Crystal; Space group; Case; Functional; Harmonic frequency [cm^-1]
α-Al2O3; R-3c; C on O's site next to interstitial H, charge 0, C1 symmetry, local vibrational mode: the highest of 2, mainly a stretch of C-H; RPBE at r2SCAN's lattice; 3088